| crystal | system | theory | remark | 0 K formation energy E_f relative to bulk corundum (R-3c) and H2O(g) [meV per cation] |
|---|---|---|---|---|
| free-standing α-Al2O3(11-20) slab (corundum, R-3c) with 6 cation layers | indices for (a, b, c) = (4.8, 4.8, 13.0) Å, 4 H2O(ads) per 36 Å² on each side | r²SCAN+rVV10 | not checked against measurements | -90.7 |